Simulation summary

At the rev-vdW-DF2//r2SCAN+rVV10 level, ZrCl4 adsorbed on hydroxylated monoclinic HfO2(001), with 7.6 bridging OH per nm² (coverage 0.95 per nm², intact) (remark: not checked against measurements) shows an adsorption energy (negative if bound) of -2.39 eV.
At the r2SCAN+rVV10 level, initially bare NiSi(010), in the setting Pnma, whose b is the shortest axis, after adsorbing 0.9 F per nm² (1.13 nm² cell) (remark: a rebuilt layer, which a real surface needn't reach; from a provisional projection; the starting surface has a lower form) shows a mean ICOHP of the intact back bonds to Ni before the modification (surface Si bonded to 1 F of the added atoms) of -1.83 eV and a mean ICOHP of the intact back bonds to Ni after the modification (surface Si bonded to 1 F of the added atoms) of -2.16 eV.